Calculated properties

r2SCAN-L run on HfCuGa (#187) finished: volume = 16 Å³/atom